Calculated properties

- amorphous SiO2 with 4.1 OH per nm², reaction O-[C4H12NSi]* + WCl5 → O-WCl4* + [C4H12NSi]Cl at a full inhibitor layer of bis(dimethylamino)dimethylsilane (bound by SiMe2(NMe2)2 + H* → SiC4H12N* + C2H7N; 2.1 per nm²), less one molecule per cell,, 1.45 nm² cell, gas at 10 Pa: transition-state theory on rev-vdW-DF2//r²SCAN+rVV10 (remark: not checked against measurements; one patch of a glass that a learned potential made; the reference layer relaxed to a lower form; the slab has a lower form; with estimated vibrations) log10 of the net turnover frequency in s⁻¹ at 250 °C, neglecting competing reactions -14.2, log10 of the net turnover frequency in s⁻¹ at 400 °C, neglecting competing reactions -11.2, log10 of the net turnover frequency in s⁻¹ at 550 °C, neglecting competing reactions -9.3
- amorphous Al$_2$O$_3$ with 7.2 OH/nm², reaction MoO2Br2 → MoO2Br* + Br* at a full inhibitor layer of bis(dimethylamino)dimethylsilane (bound by SiMe2(NMe2)2 + H* → SiC4H12N* + C2H7N; 1.8 per nm²), less one molecule per cell,, 1.11 nm² periodic slab, gas held at 10 Pa: transition-state theory on optB88-vdW//r²SCAN+rVV10 (remark: not checked against measurements; one patch of a glass that a learned potential made; the product can fall back, so it assumes a further step that takes 1 s; the slab has a lower form; with estimated vibrations) log10 of the net turnover frequency in s⁻¹ at 250 °C, neglecting competing reactions -5.0, log10 of the net turnover frequency in s⁻¹ at 400 °C, neglecting competing reactions -7.0, log10 of the net turnover frequency in s⁻¹ at 550 °C, neglecting competing reactions -8.2
- clean Ru(0001), reaction CoCp(CO)2 → Co(C5H5)(CO)* + CO* (CoCp(CO)2 = dicarbonyl(cyclopentadienyl)cobalt) at a full inhibitor layer of bis(dimethylamino)dimethylsilane (bound by SiMe2(NMe2)2 → SiC6H17N2* + ½ H2; 1.9 per nm²), less one molecule per cell,, 1.57 nm² periodic slab, gas held at 10 Pa: transition-state theory on optB88-vdW//r²SCAN+rVV10 (remark: not checked against measurements; from a constrained structure, not a true saddle; the product can fall back, so it assumes a further step that takes 1 s; with estimated vibrations) log10 of the net turnover frequency in s⁻¹ at 150 °C, neglecting competing reactions 4.3, log10 of the net turnover frequency in s⁻¹ at 250 °C, neglecting competing reactions 4.1, log10 of the net turnover frequency in s⁻¹ at 350 °C, neglecting competing reactions 3.8
- clean Mo(110), reaction Mo(PhEt)2 → C16H19Mo* + H* (by C-H scission; Mo(PhEt)2 = bis(ethylbenzene)molybdenum) at a full inhibitor layer of trimethoxy(propyl)silane (bound by Si(nPr)(OMe)3 → SiC5H13O2* + CH2O* + ½ H2; 2.0 per nm²), less one molecule per cell,, 1.54 nm² periodic slab, gas held at 10 Pa: transition-state theory on optB88-vdW//r²SCAN+rVV10 (remark: not checked against measurements; from a constrained structure, not a true saddle; with estimated vibrations) log10 of the net turnover frequency in s⁻¹ at 150 °C, neglecting competing reactions 4.2, log10 of the net turnover frequency in s⁻¹ at 250 °C, neglecting competing reactions 4.1, log10 of the net turnover frequency in s⁻¹ at 350 °C, neglecting competing reactions 4.1
- clean W(110), reaction AlMe3 → AlMe2* + Me* (AlMe3 = trimethylaluminium) at a full inhibitor layer of (dimethylamino)trimethylsilane (bound by SiMe3(NMe2) → SiC5H14N* + ½ H2; 2.0 per nm²), less one molecule per cell,, 1.48 nm² periodic slab, gas held at 10 Pa: transition-state theory on rev-vdW-DF2//r²SCAN+rVV10 (remark: not checked against measurements; the product can fall back, so it assumes a further step that takes 1 s; with estimated vibrations) log10 of the net turnover frequency in s⁻¹ at 150 °C, neglecting competing reactions 4.4, log10 of the net turnover frequency in s⁻¹ at 250 °C, neglecting competing reactions 4.1, log10 of the net turnover frequency in s⁻¹ at 350 °C, neglecting competing reactions 3.4
- (2×1)-reconstructed Si$_{0.5}$Ge$_{0.5}$(100) with each dimer atom capped by one H, reaction Si-H* + SiHCl3 → Si-Cl* + SiH2Cl2, 1.22 nm² periodic slab, gas held at 10 Pa: transition-state theory on ωB97M-V//r²SCAN+rVV10 (remark: r2SCAN+rVV10 missed its lab check on sticking probabilities; one random arrangement of the alloy; with estimated vibrations) log10 of the net turnover frequency in s⁻¹ at 150 °C, neglecting competing reactions -16.3, log10 of the net turnover frequency in s⁻¹ at 250 °C, neglecting competing reactions -13.1, log10 of the net turnover frequency in s⁻¹ at 350 °C, neglecting competing reactions -11.0, log10 of the net turnover frequency in s⁻¹ at 450 °C, neglecting competing reactions -9.4
- OH- and NH-terminated β-Si$_3$N$_4$(0001) (6.0 OH/nm², 6.0 NH/nm²), reaction O-[C3H9Si]* + Hf(NMe2)4 → O-Hf(NMe2)3* + [C3H9Si]NMe2 (Hf(NMe2)4 = tetrakis(dimethylamido)hafnium) at a full inhibitor layer of (dimethylamino)trimethylsilane (bound by SiMe3(NMe2) + H* → SiC3H9* + C2H7N; 2.0 per nm²), less one molecule per cell,, 1.50 nm² periodic slab, gas held at 10 Pa: transition-state theory on ωB97M-V//r²SCAN+rVV10 (remark: not checked against measurements; an unconfirmed saddle; the separated products may be too high; the slab has a lower form; with estimated vibrations) log10 of the net turnover frequency in s⁻¹ at 150 °C, neglecting competing reactions -17.4, log10 of the net turnover frequency in s⁻¹ at 250 °C, neglecting competing reactions -14.1, log10 of the net turnover frequency in s⁻¹ at 350 °C, neglecting competing reactions -12.3
- amorphous Ta2O5 with 4.7 OH per nm², reaction O-H* + HfCl4 → O-HfCl3* + HCl at a full inhibitor layer of acetylacetone (enol) (bound by Hacac + OH* → C5H7O2* + H2O; 3.1 per nm²), 1.27 nm² cell, gas at 10 Pa: transition-state theory on ωB97M-V//r²SCAN+rVV10 (remark: not checked against measurements; one patch of a glass that a learned potential made; the slab has a lower form; with estimated vibrations) log10 of the net turnover frequency in s⁻¹ at 150 °C, neglecting competing reactions 2.8, log10 of the net turnover frequency in s⁻¹ at 250 °C, neglecting competing reactions 4.0, log10 of the net turnover frequency in s⁻¹ at 350 °C, neglecting competing reactions 4.1
- amorphous TiO$_2$ with 4.1 OH/nm², reaction [C5H7O2]* + HfCl4 → Cl* + [C5H7O2]HfCl3* at a full inhibitor layer of acetylacetone (enol) (bound by Hacac + OH* → C5H7O2* + H2O; 2.0 per nm²), less one molecule per cell,, 1.46 nm² periodic slab, gas held at 10 Pa: transition-state theory on ωB97M-V//r²SCAN+rVV10 (remark: not checked against measurements; from a constrained structure, not a true saddle; one patch of a glass that a learned potential made; the product can fall back, so it assumes a further step that takes 1 s; with estimated vibrations) log10 of the net turnover frequency in s⁻¹ at 150 °C, neglecting competing reactions -6.0, log10 of the net turnover frequency in s⁻¹ at 250 °C, neglecting competing reactions -4.8, log10 of the net turnover frequency in s⁻¹ at 350 °C, neglecting competing reactions -4.1
- Cu$_2$O(100) slab with 5.6 bridge-bonded OH per nm² (native Cu oxide model), reaction [C6H6N]* + HfCl4 → Cl* + [C6H6N]HfCl3 at a full inhibitor layer of aniline (bound by aniline + OH* → C6H6N* + H2O; 4.2 per nm²), 1.43 nm² periodic slab, gas held at 10 Pa: transition-state theory on r²SCAN+rVV10 (remark: not checked against measurements; from a constrained structure, not a true saddle; in the adsorbed product the ligand only bridges to the surface; with estimated vibrations) log10 of the net turnover frequency in s⁻¹ at 150 °C, neglecting competing reactions -11.2, log10 of the net turnover frequency in s⁻¹ at 250 °C, neglecting competing reactions -9.1, log10 of the net turnover frequency in s⁻¹ at 350 °C, neglecting competing reactions -7.6
- clean Cu(111), reaction AlMe2(OiPr) → AlMe(OiPr)* + Me* (AlMe2(OiPr) = isopropoxodimethylaluminium) at a full inhibitor layer of butanethiol (bound by BuSH → C4H9S* + ½ H2; 6.1 per nm²), less one molecule per cell,, 1.48 nm² periodic slab, gas held at 10 Pa: transition-state theory on optB88-vdW//r²SCAN+rVV10 (remark: not checked against measurements; the product can fall back, so it assumes a further step that takes 1 s; with estimated vibrations) log10 of the net turnover frequency in s⁻¹ at 150 °C, neglecting competing reactions -9.9, log10 of the net turnover frequency in s⁻¹ at 250 °C, neglecting competing reactions -10.8, log10 of the net turnover frequency in s⁻¹ at 350 °C, neglecting competing reactions -11.4
- amorphous HfO$_2$ with 6.7 OH/nm², reaction O-[C4H12NSi]* + HfCp2Me2 → O-Hf(C5H5)2Me* + [C4H12NSi]Me (HfCp2Me2 = bis(cyclopentadienyl)dimethylhafnium) at a full inhibitor layer of bis(dimethylamino)dimethylsilane (bound by SiMe2(NMe2)2 + H* → SiC4H12N* + C2H7N; 1.7 per nm²), 1.19 nm² periodic slab, gas held at 10 Pa: transition-state theory on rev-vdW-DF2//r²SCAN+rVV10 (remark: not checked against measurements; a higher saddle may lie on the way; from a constrained structure, not a true saddle; one patch of a glass that a learned potential made; with estimated vibrations) log10 of the net turnover frequency in s⁻¹ at 150 °C, neglecting competing reactions -37.4, log10 of the net turnover frequency in s⁻¹ at 250 °C, neglecting competing reactions -30.8, log10 of the net turnover frequency in s⁻¹ at 350 °C, neglecting competing reactions -26.3
- pristine (100) surface of TiN, reaction MoOCl4 → MoOCl3* + Cl* at a full inhibitor layer of acetylacetone (enol) (bound by Hacac → C5H7O2* + ½ H2; 3.4 per nm²), less one molecule per cell,, 1.78 nm² periodic slab, gas held at 10 Pa: transition-state theory on optB88-vdW//r²SCAN+rVV10 (remark: not checked against measurements; from a constrained structure, not a true saddle; its electronic state is in doubt; the product can fall back, so it assumes a further step that takes 1 s; with estimated vibrations) log10 of the net turnover frequency in s⁻¹ at 250 °C, neglecting competing reactions -0.8, log10 of the net turnover frequency in s⁻¹ at 400 °C, neglecting competing reactions -0.5, log10 of the net turnover frequency in s⁻¹ at 550 °C, neglecting competing reactions -0.3
- bare WC(0001), ending in W, reaction MoOCl4 → MoOCl3* + Cl*, 0.88 nm² periodic slab, gas held at 10 Pa: transition-state theory on r²SCAN+rVV10 (remark: this method missed its lab check on sticking probabilities; an upper limit; no saddle was found) log10 of the net turnover frequency in s⁻¹ at 150 °C, neglecting competing reactions 4.2, log10 of the net turnover frequency in s⁻¹ at 250 °C, neglecting competing reactions 4.2, log10 of the net turnover frequency in s⁻¹ at 350 °C, neglecting competing reactions 4.1, log10 of the net turnover frequency in s⁻¹ at 450 °C, neglecting competing reactions 4.1
- wurtzite CoO(0001) with 5.7 bridging OH per nm² (a model of cobalt's native oxide), reaction Ru(tmm)(CO)3 → C7H5O3Ru* + H* (by C-H scission; Ru(tmm)(CO)3 = tricarbonyl(trimethylenemethane)ruthenium) at a full inhibitor layer of acetic acid (bound by AcOH + OH* → C2H3O2* + H2O; 5.7 per nm²), 1.40 nm² cell, gas at 10 Pa: transition-state theory on r²SCAN+rVV10 (remark: not checked against measurements; from a constrained structure, not a true saddle; the final products' energy is unknown; with estimated vibrations) log10 of the net turnover frequency in s⁻¹ at 150 °C, neglecting competing reactions -31.3, log10 of the net turnover frequency in s⁻¹ at 250 °C, neglecting competing reactions -25.5, log10 of the net turnover frequency in s⁻¹ at 350 °C, neglecting competing reactions -21.5
- a-MoO$_3$ surface (4.1 OH nm⁻²) representing the native oxide of molybdenum, reaction Ru(acac)2(CO)2 → Ru(acac)2(CO)* + CO (Ru(acac)2(CO)2 = bis(acetylacetonato)dicarbonylruthenium), 1.46 nm² periodic slab, gas held at 10 Pa: transition-state theory on rev-vdW-DF2//r²SCAN+rVV10 (remark: this method missed its lab check on sticking probabilities; an upper limit; from a constrained structure, not a true saddle; its electronic state is in doubt; one patch of a glass that a learned potential made; with estimated vibrations) log10 of the net turnover frequency in s⁻¹ at 150 °C, neglecting competing reactions -15.8, log10 of the net turnover frequency in s⁻¹ at 250 °C, neglecting competing reactions -13.7, log10 of the net turnover frequency in s⁻¹ at 350 °C, neglecting competing reactions -12.2, log10 of the net turnover frequency in s⁻¹ at 450 °C, neglecting competing reactions -11.1
- a-Si$_2$N$_2$O surface with 1.7 NH$_2$ nm⁻², 3.4 OH nm⁻² and 3.4 NH nm⁻², reaction Ru(tmm)(CO)3 → Ru(tmm)(CO)2* + CO (Ru(tmm)(CO)3 = tricarbonyl(trimethylenemethane)ruthenium) at a full inhibitor layer of (dimethylamino)trimethylsilane (bound by SiMe3(NMe2) + H* → SiC3H9* + C2H7N; 2.5 per nm²), 1.18 nm² periodic slab, gas held at 10 Pa: transition-state theory on HSE06-D3(BJ)//r²SCAN+rVV10 (remark: not checked against measurements; a spectator ligand has slipped on or left its metal; from a constrained structure, not a true saddle; its edge-sharing tetrahedra may be unusually reactive; one patch of a glass that a learned potential made; the slab has a lower form; with estimated vibrations) log10 of the net turnover frequency in s⁻¹ at 150 °C, neglecting competing reactions -28.2, log10 of the net turnover frequency in s⁻¹ at 250 °C, neglecting competing reactions -22.8, log10 of the net turnover frequency in s⁻¹ at 350 °C, neglecting competing reactions -19.1
- Si(100)-2×1:H, with a single H on every dimer atom, reaction Si-H* + SiHCl3 → Si-Cl* + SiH2Cl2, 1.18 nm² periodic slab, gas held at 10 Pa: transition-state theory on HSE06-D3(BJ)//r²SCAN+rVV10 (remark: r2SCAN+rVV10 missed its lab check on sticking probabilities) log10 of the net turnover frequency in s⁻¹ at 150 °C, neglecting competing reactions -13.5, log10 of the net turnover frequency in s⁻¹ at 250 °C, neglecting competing reactions -10.8, log10 of the net turnover frequency in s⁻¹ at 350 °C, neglecting competing reactions -9.0, log10 of the net turnover frequency in s⁻¹ at 450 °C, neglecting competing reactions -7.6